Computed values

crystal, system, functional, remark, result
reaction cyclo[C(CH2CH3)CH2CHCHCHCH]* → PhEt* + H* on Ru(10-15), PhEt: ethylbenzene, optB88-vdW//rev-vdW-DF2, the same calculation in rev-vdW-DF2 missed its lab check, activation barrier from the adsorbed reactant 0.51 eV
the reaction Mo(N(CH3)2)(NH)* → Mo(N(CH3)2)* + NH* on Mo/N-terminated β-Mo2N(001), -, RPBE//rev-vdW-DF2, -, activation barrier from the adsorbed reactant 1.62 eV
Mo(OH)Cl3* → MoCl3* + OH* on Mo(110), -, rev-vdW-DF2, "this method missed its lab check; the path may rise further; only an estimate, as no saddle converged; further bonds break past the saddle; the top lies below the separated reactants or products", activation barrier from the adsorbed reactant 0.24 eV
the reaction CH3CHCH* → CH3CCH* + H* on Si-terminated CoSi2(111), -, rev-vdW-DF2, this method missed its lab check, activation barrier from the adsorbed reactant 0.99 eV
reaction Al(CH3CH(CH2)CH3)I* → Al(CH3CH(CH2)CH3)* + I* on Al-terminated θ-CuAl2(001), -, r2SCAN+rVV10//rev-vdW-DF2, the same calculation in rev-vdW-DF2 missed its lab check, activation barrier from the adsorbed reactant 0.42 eV
splitting of SiF2CH3* into CH3* and SiF2* on the tetragonal WSi2(112) surface with silicon as the outermost layer, -, optB88-vdW//rev-vdW-DF2, "the same calculation in rev-vdW-DF2 missed its lab check; only an estimate, as no saddle converged", activation barrier from the adsorbed reactant 1.03 eV
the reaction CH3CH2OH* → CH2CH2OH* + H* on Ir(111) precovered with 11.6 F per nm², 1.03 nm² cell, RPBE//rev-vdW-DF2, -, "activation barrier from the adsorbed reactant 0.75 eV; reverse activation barrier from the separately adsorbed products 0.55 eV; energy of the transition state less that on the clean surface, both relative to the gas -1.01 eV"
NO* → N* + O* on Rh(111), -, optB88-vdW//rev-vdW-DF2, the same calculation in rev-vdW-DF2 missed its lab check, activation barrier from the adsorbed reactant 1.49 eV
the reaction SiH3SiH2* → SiH3* + SiH2* on Co/Si-terminated CoSi(100) precovered with 12.8 Si per nm², 1.17 nm² cell, r2SCAN+rVV10//rev-vdW-DF2, the same calculation in rev-vdW-DF2 missed its lab check on clean surfaces' barriers; the slab's lower magnetic state isn't used, "activation barrier from the adsorbed reactant 0.97 eV; reverse activation barrier from the separately adsorbed products 1.24 eV; energy of the transition state less that on the clean surface, both relative to the gas 2.86 eV"
elementary step *Al(N(CH3)2)(CH3O) → *Al(N(CH3)2) + *CH3O on Al3Ta(110) (Al termination), -, RPBE//rev-vdW-DF2, -, activation barrier from the adsorbed reactant 0.69 eV
the reaction cyclo[CH2CH2CH2CHCH]* → cyclo[CH2CH2CHCHCH]* + H* on Al/Ir-terminated IrAl(110), -, RPBE//rev-vdW-DF2, -, activation barrier from the adsorbed reactant 0.89 eV; energy of the transition state relative to the gas-phase reactant 0.62 eV
the reaction cyclo[CCHCHCHCH]* → cyclo[CCCHCHCH]* + H* on Al-terminated RuAl(100), -, RPBE//rev-vdW-DF2, -, activation barrier from the adsorbed reactant 1.88 eV
the reaction MoO2Br2* → MoO2Br* + Br* on Si-terminated Mo3Si(110), -, rev-vdW-DF2, this method missed its lab check; it probably has a faster way to split, activation barrier from the adsorbed reactant 0.50 eV; energy of the transition state relative to the gas-phase reactant -2.88 eV
the reaction CNH2* → NH2* + C* on Al-terminated γ-TiAl(110), -, rev-vdW-DF2, this method missed its lab check, activation barrier from the adsorbed reactant 0.68 eV
PF* → F* + P* on the Si-terminated PtSi(011) surface (b < a < c setting), -, r2SCAN+rVV10//rev-vdW-DF2, the same calculation in rev-vdW-DF2 missed its lab check, activation barrier from the adsorbed reactant 0.37 eV
reaction Ti(N(CH3)2)N* → TiN* + N(CH3)2* on N/Ti-terminated TiN(100), -, rev-vdW-DF2, this method missed its lab check, activation barrier from the adsorbed reactant 1.86 eV